First-principles data

formula & symmetry & functional & result \\
\hline
RbFr$_2$AsI$_6$ & Fm$\bar{3}$m, #225 & r2SCAN+rVV10 & mean Bader charge (Fr) 0.87 e; mean Bader charge (Rb) 0.79 e; mean Bader charge (As) 0.72 e; mean Bader charge (I) -0.54 e \\
AlWGe & F222, #22 & r2SCAN & electrons per atom (filled shells, Ge 4p) 2.7; band centre from the Fermi level (filled shells, Ge 4p) -4.48 eV \\
LiNpCl5 & C2/c & r2SCAN+U & net moment 0.43 μB per atom \\
In$_2$AuLa$_6$ & P$\bar{6}$2m, #189 & r2SCAN & mean Bader charge (La) 0.86 e; mean Bader charge (Au) -1.97 e; mean Bader charge (In) -1.59 e \\